{"compound": "MoO(HCl)(NH)Cl3 adsorbed on the Mo/N-terminated (001) surface of β-Mo2N", "method": "rev-vdW-DF2", "remark": "some starts fell apart, so it may be short-lived", "shortest molybdenum-molybdenum bond from adsorbate to surface [Å]": 2.46, "minimum adsorbate–surface Cl–Mo distance [Å]": 2.52, "minimum adsorbate–surface N–Mo distance [Å]": 2.06, "minimum adsorbate–surface O–Mo distance [Å]": 1.99, "longest Mo-Cl bond length in the adsorbate [Å]": 2.65, "Cl-H bond length of the adsorbed species [Å]": 1.40}
{"compound": "MoO2Cl2 adsorbed on Mo(110) with an O precoverage of 6.2 nm⁻²", "system": "surface cell area 1.12 nm²", "method": "rev-vdW-DF2", "remark": "the layer rearranges into a higher form than its reference, and a lower one may exist; an adsorbed state may be short-lived; it may split as it lands", "shortest molybdenum-molybdenum bond from adsorbate to surface [Å]": 2.31, "minimum adsorbate–surface Cl–Mo distance [Å]": 2.57, "minimum adsorbate–surface O–Mo distance [Å]": 2.09, "longest Mo-Cl bond length in the adsorbate [Å]": 2.55, "longest Mo-O bond length in the adsorbate [Å]": 2.11}